{"compound": "Sc3MnAl3Si2", "space_group": "P-62m", "method": "HSE06", "remark": "not the ground state", "density of electronic states g(E) within roughly 0.2 eV on either side of the Fermi level [states/eV per atom]": 0.391, "near-E_F spin polarization [%]": -17.66, "maximum atom-resolved spin moment [μ_B]": 3.422}